Simulation summary

HSE06 predicts that an added Cl atom (bonded to 1 Al at 2.18 Å and 1 In at 2.58 Å with an angle of 108°; 2.1 Å into the amorphous Al2O3 from the interface) at an O vacancy with added Cl (charge +1; 2.1 Å into the amorphous Al2O3 from the interface) in a stack of Al2O3 on InGaZnO4 (both amorphous) (remark: one small model of the interface; includes a wider rearrangement of the stack) has an IAO partial charge on Cl in the ground state of -0.14 e.